First-principles data

hybrid DFT (HSE06) gives SnPtCuSc in F-43m a density of states within about 0.2 eV of the Fermi level of 0.228 states/eV per atom and a mean Fermi velocity of 5.828 10⁵ m/s. DFT (r2SCAN) predicts that MgBeC4 in Cmmm (remark: without LO-TO splitting) has a highest zone-center phonon frequency of 2013 cm-1.